[r²SCAN+rVV10] Fe2Pt2PdMn2Ni [C2/m]: net spin moment = 2.0 μ_B/atom
[PET-MAD-S 1.6 (machine-learned potential)] CaRh3Ge2 [P6/mmm]: lowest zone-center optical phonon frequency (negative if imaginary) = 81.87 1/cm
[r2SCAN] RuCo2Ni [Cm]: electronic density of states near the Fermi level (within about 0.2 eV) = 1.021 states/eV per atom, ⟨v_F⟩ = 2.845 10⁵ m/s, near-E_F spin polarization = -36.19 %, maximum spin magnetic moment on a single atom = 1.934 μ_B
[r2SCAN] BeMg2SeTe2 [Imm2], (010) plane strained biaxially by +1.2%: volume = 28 Å³/atom
[PET-OMat-S (machine-learned potential)] ScIn2B2N5 [R3m]: ΔH_f = -0.1 eV atom⁻¹
[HSE06+D3(BJ)] C5H8F4N2O [C2/c]: computed band gap = 6.4 eV
[r²SCAN+rVV10] CoNi2Ga [P4/mmm]: electronic density of states near the Fermi level (within about 0.2 eV) = 0.577 states/eV per atom, ⟨v_F⟩ = 2.875 10⁵ m/s, near-E_F spin polarization = -62.83 %, maximum spin magnetic moment on a single atom = 1.781 μ_B, orbital magnetic moment μ_L of the most magnetic species = 0.074 μ_B
[rVV10] CBrN [Pmmn]: computed minimum direct band gap = 4.490 eV